Calculated properties

1. calcium magnesium antimonide Ca$_{2}$MgSb$_{2}$ (P2$_{1}$/c, no. 14): r²SCAN+rVV10 ΔE$_{f}$ -1.04 eV atom⁻¹
2. Mn-Au compound Mn$_{2}$Au$_{3}$ (I4/mmm, no. 139): r2SCAN ΔE$_{f}$ -0.33 eV atom⁻¹